Computed values

Calculations on Cr₂O(PO₄) (Pnma, orthorhombic) (temperature: 300, grain: 50) with Boltzmann equation in r2SCAN+U (remark: without scattering by spins) yield a Tr(κ_ph)/3 at 300 K from the phonon Boltzmann equation at the r2SCAN+U level of 8.41 W m-1 K-1, a lowest directional κ_L at 300 K (r2SCAN+U, phonon BTE) of 6.81 W m-1 K-1, a ratio of maximum to minimum directional lattice thermal conductivity at 300 K from the Boltzmann transport equation with r2SCAN+U of 1.38 and a κ_l,avg at T = 300 K and grain size d = 50 nm from r²SCAN+U of 4.6 W m-1 K-1. With Boltzmann equation in r2SCAN+U, we obtain for NiTiTeO₆ (P4₂nm, tetragonal) (temperature: 300) (remark: without scattering by spins) a Tr(κ_ph)/3 at 300 K from the phonon Boltzmann equation at the r2SCAN+U level of 15.89 W m-1 K-1, a lattice thermal conductivity along the least conductive direction at 300 K (r2SCAN+U) of 15.57 W m-1 K-1 and a ratio of the largest to the smallest principal lattice thermal conductivity at 300 K in r2SCAN with a Hubbard U correction of 1.03.